formula, symmetry, method, remark, K/G, longitudinal speed of sound [km s⁻¹], transverse acoustic velocity [km s⁻¹], average acoustic velocity [km s⁻¹], Debye temp. [K], minimum lattice thermal conductivity κ_min [W m⁻¹ K⁻¹]
Mn3FeAl4, P4/mmm, DFT-r2SCAN, "metallic, and in good metals electrons carry most of the heat", 1.54, 6.25, 3.69, 4.09, 510, 1.3
Ga1 Mn1 Ni1 Rh1, F-43m, DFT-r2SCAN, "metallic, and in good metals electrons carry most of the heat", 2.36, 5.59, 2.91, 3.25, 412, 1.1